{"compound": "S substituting for Co at the Σ9 (221)[1-10] symmetric tilt grain boundary in fluorite CoSi2", "system": "0.79 solute atoms per nm²", "method": "RPBE", "remark": "not checked against measurements; the solute's site lies off the boundary plane", "lowest segregation energy relative to the same kind of site in bulk CoSi2 (negative if bound) [eV]": -0.03}